Computed values

HISS gives a-HfO₂/a-SiO₂ interface with a nearby oxygen vacancy (depth in a-HfO₂ = 2.0 Å, relative to interface 1) (remark: one site in one model; the same calculation in HSE06 missed its lab check) a transition level above valence band of amorphous HfO2 (0/-1) of 5.36 eV.